Simulation summary

## BaSrRu2O6 [Imm2]
SCAN results
mean density of states in a window of roughly ±0.4 eV centred on E$_{F}$: 0.862 states/eV per atom
largest atomic spin magnetic moment: 0.001 Bohr magnetons

## HfTiN2 [P4/mmm]
DFT (LDA) results
mean density of states in a window of roughly ±0.4 eV centred on E$_{F}$: 0.387 states/eV per atom

## monoclinic Zr$_{2}$Nb$_{3}$Si$_{2}$N$_{3}$ [No. 8]
DFT (LDA) results
mean density of states in a window of roughly ±0.4 eV centred on E$_{F}$: 0.464 states/eV per atom

## tetragonal PdCoSi$_{4}$ [No. 123], point defect Fe$_{Pd}$, 1/4 substitution
DFT-PBE results
mean density of states in a window of roughly ±0.4 eV centred on E$_{F}$: 0.304 states/eV per atom

## rhombohedral ordered Si$_{0.5}$Sn$_{0.5}$ [No. 160]
PW91 results
remark: doubtful
mean density of states in a window of roughly ±0.4 eV centred on E$_{F}$: 0.114 states/eV per atom

## monoclinic Pt$_{3}$S$_{2}$Se$_{4}$ [No. 12]
PBE+D3(BJ) results
remark: doubtful: the average over energy may be far from the value at the Fermi level itself, and can even change the other way
mean density of states in a window of roughly ±0.4 eV centred on E$_{F}$: 0.221 states/eV per atom

## NbMoS4 [P-6m2], neutral O interstitial, 24-atom cell
GFN1-xTB (tight binding) results
mean density of states in a window of roughly ±0.4 eV centred on E$_{F}$: 0.339 states/eV per atom

## tetragonal Zr$_{4}$Ti$_{4}$N$_{5}$ [No. 115]
LDA (VWN) results
mean density of states in a window of roughly ±0.4 eV centred on E$_{F}$: 0.601 states/eV per atom